Computed values

We ran r²SCAN on gallium replacing silicon (GaSi) (site 2 of 5) in Sn2Si5C6Ge in Cm (6.67% Ga substitution) and found that its a-axis lattice constant is 11.17 Å, its length of lattice vector b is 3.204 Å, its lattice constant c is 10.13 Å, its avg. dopant–NN distance (3 neighbors) is 2.022 Å and its ΔV_atom/V_atom is 0.624 %.

When YScSb2 in R-3m is calculated with r²SCAN, the a-axis lattice constant is 4.278 Å and the lattice constant c is 20.92 Å.

When antimony replacing sulfur (SbS) in chalcopyrite CuGaS2 in I-42d (1 in every 16 substituted) is calculated with r²SCAN, the a-axis lattice constant is 5.348 Å, the lattice constant c is 10.67 Å, the avg. dopant–NN distance (4 neighbors) is 2.518 Å and the ΔV_atom/V_atom is 2.628 %.

We ran rVV10 on tantalum replacing niobium (TaNb) (site 2 of 2) in Nb2Mo2S3Se5 in P3m1 (1 in every 6 substituted) and found that its a-axis lattice constant is 3.380 Å, its lattice constant c is 25.53 Å, its avg. dopant–NN distance (6 neighbors) is 2.552 Å and its ΔV_atom/V_atom is 0.044 %.

We ran r²SCAN on mercury replacing silver (Hg_Ag) (site 2 of 4) in AgVO3 in P1 (1 in every 8 substituted) and found that its a-axis lattice constant is 3.556 Å, its length of lattice vector b is 8.038 Å, its lattice constant c is 9.211 Å, its avg. dopant–NN distance (5 neighbors) is 2.486 Å and its ΔV_atom/V_atom is 0.944 %.

When Cd2OS in I-42d is calculated with r²SCAN, the a-axis lattice constant is 5.493 Å and the lattice constant c is 10.85 Å.

When cesium replacing potassium (CsK) (site 1 of 2) in K2BaSnI6 in R3 (1 in every 6 substituted) is calculated with r²SCAN, the a-axis lattice constant is 8.782 Å, the lattice constant c is 22.39 Å, the avg. dopant–NN distance (6 neighbors) is 3.880 Å and the ΔV_atom/V_atom is 1.469 %.

When Hf2VS4Te2 in C2/m is calculated with r2SCAN+D3(BJ), the a-axis lattice constant is 19.19 Å, the length of lattice vector b is 3.534 Å, the lattice constant c is 6.640 Å, the ρ_calc is 5.863 g cm⁻³, the mean distance to the closest neighbouring atom is 2.548 Å and the lattice angle β of the conventional cell is 95.43 °.

When Zr3Ti3NiSb2 in P31m is calculated with r²SCAN, the a-axis lattice constant is 7.402 Å and the lattice constant c is 3.683 Å.

We ran r²SCAN on nickel replacing silicon (NiSi) in Fe2Al3Si in Fd-3m (1 in every 4 substituted) and found that its a-axis lattice constant is 10.66 Å, its avg. dopant–NN distance (12 neighbors) is 2.479 Å and its ΔV_atom/V_atom is -0.066 %.

When Lu substituting for Mo in scheelite-type CaMoO4 in I41/a (1 in 8) is calculated with GGA-PBEsol, the a-axis lattice constant is 5.242 Å, the lattice constant c is 11.29 Å, the avg. dopant–NN distance (4 neighbors) is 2.075 Å and the ΔV_atom/V_atom is 1.285 %.

When palladium replacing rhodium (PdRh) in IrRhNi2 in I-4m2 (1 in every 9 substituted) is calculated with r²SCAN, the a-axis lattice constant is 3.625 Å, the lattice constant c is 7.474 Å, the avg. dopant–NN distance (12 neighbors) is 2.606 Å and the ΔV_atom/V_atom is 0.270 %.